First-principles data

r²SCAN gives ordered BaAu3In0.5Ga0.5 [#12] an absorption cross section per unit volume of a small sphere in water from 400 to 700 nm of 28 μm²/μm³ and an absorption cross section per unit volume of a small sphere in water from 700 to 1350 nm of 5.2 μm²/μm³.
r²SCAN gives Sc6P5Cl [#12] an absorption cross section per unit volume of a small sphere in water from 400 to 700 nm of 12 μm²/μm³ and an absorption cross section per unit volume of a small sphere in water from 700 to 1350 nm of 12 μm²/μm³.
r²SCAN predicts that CaY2CSb [#123] has an absorption cross section per unit volume of a small sphere in water from 400 to 700 nm of 13 μm²/μm³ and an absorption cross section per unit volume of a small sphere in water from 700 to 1350 nm of 11 μm²/μm³.
r²SCAN gives PtAu2Sn2Bi2 [#12] an absorption cross section per unit volume of a small sphere in water from 400 to 700 nm of 10 μm²/μm³ and an absorption cross section per unit volume of a small sphere in water from 700 to 1350 nm of 2.3 μm²/μm³.